Calculated properties

| Formula | Symmetry | Case | Method | Remark | Result |
|---|---|---|---|---|---|
| aluminium oxide (Al2O3) | Pbcn | N_O center, site 8d at 0.15 0.39 0.4, in the growth that favours it most | r²SCAN with HSE06 band edges | - | formation energy (EF = Eg/2) 2.43 eV |
| PuRu3B2 | P6/mmm | (10-10) surface, ending in PuRu over B | r2SCAN | - | vacuum work function 3.70 eV |
| Ba2CaB2O6 | C2/m | Be_B center, in the growth that favours it most | r²SCAN with HSE06 band edges | further charges may be stable | defect formation energy at the valence band maximum (q = +1) 1.08 eV; defect formation energy at the valence band maximum (q = 0) 0.93 eV; defect formation energy at the valence band maximum (q = -1) 2.50 eV |
| In2Ra2O5 | Ima2 | H_i center | r²SCAN with HSE06 band edges | - | transition level ε(+1/0) measured from the VBM 1.87 eV; transition level ε(+1/0) measured down from the CBM 0.01 eV |